DFT results

With B3LYP-D4/C-PCM with 12 explicit outer waters, we obtain for aqueous [Ti(C3H6NO2)(OH)3(H2O)] (octahedral, singlet, ligand bound by 1 amine N and 1 carboxyl O; ligand, in any protonation state: L-alaninate) a mean bond length from Ti to the ligand's carboxyl O of 2.032 Å, a mean bond length from Ti to the ligand's amine N of 2.246 Å, a mean bond length from Ti to hydroxide of 1.848 Å, a mean bond length from Ti to water of 2.266 Å, a number of hydrogen bonds donated to the outer waters of 5 and a number of hydrogen bonds accepted from the outer waters of 6.
Calculations on Ti(C<sub>2</sub>O<sub>4</sub>)(OH)(H<sub>2</sub>O)<sub>3</sub>⁺ (aq) (octahedral, singlet, ligand bound by 2 carboxyl O; ligand, in any protonation state: oxalate) with B3LYP-D4/C-PCM with 12 explicit outer waters yield a mean bond length from Ti to the ligand's carboxyl O of 1.993 Å, a mean bond length from Ti to hydroxide of 1.746 Å, a mean bond length from Ti to water of 2.043 Å, a number of hydrogen bonds donated to the outer waters of 7 and a number of hydrogen bonds accepted from the outer waters of 1.